Calculations on rhombohedral Rb₃La₃ZrSe₈ [R3̄m] with r2SCAN+rVV10 yield a calculated band-gap energy of 2.03 eV.
With r2SCAN, we obtain for orthorhombic MoPd₄Cu [Pmmm] a width of the energy range where the principal components of Re ε differ in sign of 0.00 eV and a mean imaginary dielectric constant ε₂ due to interband transitions at wavelengths of 800 to 2500 nm of 54.
With r2SCAN, we obtain for rhombohedral PuZnPN [R3̄m] a (ρλ)_max (worst transport axis) of 110 ×10⁻¹⁶ Ω m² and a spin polarisation of the current of 100 %.
With r2SCAN, we obtain for rhombohedral Sc₆RhO₁₂ [R3̄] a B0 of 174 GPa.
With r2SCAN, we obtain for trigonal BaCrOsO₆ [P312] an ab-plane hole mass of 0.64 mₑ.
Calculations on monoclinic Y₆SnTe₃Se₂ [C2/m] with r2SCAN+rVV10 yield an ε2^inter(3 eV) of 5.9 and an ε2^inter(5 eV) of 8.4.
With r2SCAN, we obtain for tetragonal Co₂RhGa₄ [I4/mmm] a number of electrons in occupied 3d states per Co atom of 8.0, a mean energy of the filled cobalt 3d states measured from the Fermi level of -2.12 eV, a number of electrons in occupied 4d states per Rh atom of 8.4, a mean energy of the filled rhodium 4d states measured from the Fermi level of -3.36 eV, a number of electrons in occupied 4s states per Ga atom of 1.0 and a mean energy of the filled gallium 4s states measured from the Fermi level of -7.64 eV.
Calculations on tetragonal NaMnSb [P4/nmm] with r2SCAN yield a magnetic moment per atom of 0.00 Bohr magnetons per atom.
Calculations on monoclinic SrRhZn₁₁ [C2/m] with r2SCAN yield an elastic tensor component C46 of 0.8 GPa.
With r2SCAN+rVV10, we obtain for orthorhombic Na₃Ba₂SrAs₂P [Amm2] a formation energy relative to the convex hull of 9 meV atom⁻¹, an E_coh of 3.21 eV per atom and a density ρ of 4.00 g cm⁻³.
Calculations on tetragonal La₂Ru₄Ge₃P [P4mm] with r2SCAN yield an electric field gradient (EFG) Vzz at phosphorus nuclei of 3.40 ×10²¹ V/m² and an asymmetry parameter of the electric field gradient at P of 0.00.
With r2SCAN+U+rVV10, we obtain for RbFe2SnBr8 [P1] a m*_DOS,h of 4.5 mₑ, a VB effective density of states at 300 K of 2.4e+20 cm^-3 and a valence-band separation Ev1 − Ev2 within the VBM spin channel of 0.33 eV.
With r2SCAN, we obtain for tetragonal BaLaRuIn₂ [P4/mmm] a shortest La–Ru bond length of 2.59 Å, a shortest Ru–In bond length of 2.70 Å and a shortest Ba–In bond length of 3.74 Å.
With r2SCAN, we obtain for Y2Mg6Zr [P6/mmm] an electric field gradient (EFG) Vzz at yttrium nuclei of 1.48 ×10²¹ V/m², an asymmetry parameter of the electric field gradient at Y of 0.00, an electric field gradient (EFG) Vzz at magnesium nuclei of 1.12 ×10²¹ V/m², an asymmetry parameter of the electric field gradient at Mg of 0.41, an abs(CQ) for Mg of 5.38 MHz and a position of the highest-frequency peak in the magnesium NQR spectrum of 1.57 MHz.
Calculations on BaCe2NpN5 [Immm] with r2SCAN yield a mean Bader basin volume V_Bader of Ba of 25.2 Å³, a mean Bader basin volume V_Bader of Ce of 18.1 Å³, a mean Bader basin volume V_Bader of Np of 14.3 Å³ and a mean Bader basin volume V_Bader of N of 15.0 Å³.
With r2SCAN, we obtain for CeFeSi-type GdTiGe a G-modulus of 58.0 GPa, a Young's modulus (Y) of 142 GPa, a Poisson ratio (ν) of 0.23, a density ρ of 7.17 g cm⁻³, an incompressibility K of 86.8 GPa and a universal elastic anisotropy index of 0.46.